According to r²SCAN, cubic NiCu7 (space group Fm-3m) has a modulus of elasticity in shear of 64 GPa and a Young's modulus of 170 GPa.

According to r²SCAN, monoclinic PrPt8P2 (space group C2/m) has a modulus of elasticity in shear of 56 GPa and a Young's modulus of 153 GPa.

According to r²SCAN, YPt2Si (space group Pnma) has a modulus of elasticity in shear of 56 GPa and a Young's modulus of 149 GPa.

At the r2SCAN+rVV10 level, monoclinic HgZn2Se3 (space group Cc) shows a modulus of elasticity in shear of 23 GPa and a Young's modulus of 61 GPa.

At the r²SCAN level, BaCuO2 (space group P4/mmm) shows a modulus of elasticity in shear of 63 GPa and a Young's modulus of 160 GPa.

According to r2SCAN+U, K2Fe2O(BO3)2 (space group P321) has a modulus of elasticity in shear of 18 GPa and a Young's modulus of 49 GPa.

At the r²SCAN level, tetragonal TaMnPd6 (space group P4/mmm) shows a modulus of elasticity in shear of 73 GPa and a Young's modulus of 194 GPa.

According to r²SCAN, cubic CoBe2 (space group Fd-3m) has a modulus of elasticity in shear of 150 GPa and a Young's modulus of 346 GPa.

At the r²SCAN level, kravtsovite (PdAg2S) shows a modulus of elasticity in shear of 15 GPa and a Young's modulus of 43 GPa.

According to r²SCAN, orthorhombic Sc4P3S (space group Cmmm) has a modulus of elasticity in shear of 74 GPa and a Young's modulus of 179 GPa.

According to r2SCAN+rVV10, monoclinic Cu2CdSnSeS3 (space group Cm) has a modulus of elasticity in shear of 24 GPa and a Young's modulus of 64 GPa.

At the r2SCAN+rVV10 level, OsSbTe (space group P21/c) shows a modulus of elasticity in shear of 89 GPa and a Young's modulus of 218 GPa.